An O atom (bonded to 4 In; 3.26 Å from the defect) at an O vacancy holding two H (charge +2; as one H on metal and a hydroxyl; the missing O was bonded to 2 In and 1 Zn; nearest metals In at 2.1 Å, In at 2.1 Å, Zn at 2.6 Å, Zn at 3.6 Å and Zn at 3.6 Å) in low-density amorphous InGaZnO4 (5.53 g/cm³) was studied in HSE06 on r²SCAN geometries (remark: such values missed their lab check; a learned potential made the glass), where its quadrupole coupling C_Q of ¹⁷O equals 2.76 MHz.